Calculated properties

MACE-MPA-0 (machine-learned potential) gives SrCaZrPbO6 (space group No. 146) (-1.6% uniaxial strain along [1-100]) an energy relative to the unstrained cell of 1.837 meV/atom and a uniaxial stress, positive in tension of -2.508 GPa.

DFT-LDA gives Na2SrAsF (space group No. 123) a hole mass (harmonic mean over directions) of 0.290 m_e, a shear modulus (Hill average) of 33.85 GPa, a Young's modulus (Hill average) of 81.55 GPa, an elastic constant C11 of 105.0 GPa and an elastic constant C12 of 23.49 GPa.